MgCd2HgO4 (space group Cmmm) | SevenNet-l3i5 (machine-learned potential) (remark: doubtful: the cell and its end members may not have kept one structure) | E_mix (ref. MgCd3O4 and MgHg3O4, both Cmmm) -7.773 meV per atom